At the transition-state theory on rev-vdW-DF2//r2SCAN+rVV10 level, MoO2Cl2 adsorbed on a full inhibitor layer of ethanol (bound by EtOH → C2H5O* + ½ H2; 5.7 per nm²) on bare Ru(0001) (1.57 nm² cell, gas at 10 Pa) (remark: not checked against measurements; the adsorbed precursor is ionized, so this holds only at about one per cell; with estimated vibrations) shows a log10 θeq of the intact molecule at 400 °C, neglecting reactions of -8.5.

At the PBE0-D3(BJ)//ωB97X-D3(BJ) level, the gas-phase ligand exchange Pt(MeCp)(CH3)3 + BH3 → PtH(MeCp)(CH3)2 + BH2CH3 (remark: not checked against measurements) shows a H(TS) − H(separated reactants) at 298 K on the singlet (S = 0) surface of 45.5 kJ/mol.

According to HISS, interstitial H in hexagonal La2O3 [P-3m1] (net spin 0 μB at charge +1 and 1 μB at charge 0) (remark: one charge is never the lowest (negative U); the carrier changes its orbital on the way; from an extrapolated curve; such barriers missed their lab check, and real ones can be far lower) has a classical e⁻ capture barrier (CCD curve crossing, q_initial = +1) of 0.08 eV and a Marcus activation energy for electron capture by the defect in charge state +1 of 0.09 eV.

According to HSE06, fluorine interstitial (F_i) in amorphous In-Ga oxide with In:Ga = 1:1 (site occupied as fluoride at defect charge -1, In cations 2.21, 2.32 and 2.39 Å from F, electron chemical potential at the CBM, ½F₂ reference state) (remark: a learned potential made the glass; not checked against measurements; one site in one model) has an energy of formation for charge state -1 of -3.06 eV.